Computed values

| formula | symmetry | functional | result |
|---|---|---|---|
| Tl2GdP2S7 | C2/m, No. 12 | r²SCAN+rVV10 | average Bader volume per Tl atom 31.7 Å3; average Bader volume per Gd atom 16.9 Å3; average Bader volume per P atom 9.9 Å3; average Bader volume per S atom 28.2 Å3 |
| Fr2AgCl4 | P4/mmm, No. 123 | r²SCAN+rVV10 | m*_DOS (electrons) 21 m_e; conduction-band effective DOS at 300 K 2.4e+21 cm⁻³; ΔE to next CB (same spin) 2.95 eV; effective mass (holes) 23 m_e; m*_DOS,h 16 m_e; effective density of states in the valence band at 300 K 1.6e+21 cm⁻³ |